First-principles data

According to DD-PBE0, a peroxide defect formed by hole self-trapping (charge state +2) in a-InGaZnO₄ (cooling rate 3 K/ps) (localized within a few Å of a VBM O site, initial d(O–Zn) = 1.89, 1.94, 1.99, 2.10 Å) (remark: a learned potential made the glass; not checked against measurements, and a related check on crystals missed; a single hole may be bound too weakly; one site in one model; a lower form of another sort isn't counted) has a U_eff of -1.57 eV.